Crystal; Case; Functional; Remark; Distance from Ni to its nearest atom [Å]
interstitial Ni in amorphous Zr2Al2O7; net charge 0, mean of per-cell minimum-energy sites; r2SCAN meta-GGA; "this method missed its lab check; a learned potential made the glass; charge or spin leaves the guest in some cells"; 1.93